Computed values

| crystal | case | functional | remark | energy barrier for polarization reversal [meV per formula unit] |
|---|---|---|---|---|
| yttrium-doped wurtzite Al0.75Sc0.25N (4.17% of cation sites) | zero stress, single Al34Sc12Y2N48 SQS, lowest-energy unconstrained switching path found, 48 f.u. reversed | PBEsol | not checked against measurements | 67.1 |